Calculated properties

Within r2SCAN, the Ca₅S₄Se (010) surface [C2/m] (8.0 Å slab) is found to have a calculated band-gap energy of 2.67 eV.
The (110) facet of Cs₂PtF₆ (caesium hexafluoroplatinate(IV)) [Fm-3m] (9.5 Å slab) was studied in PBE0@PBE, where its calculated band-gap energy equals 5.38 eV.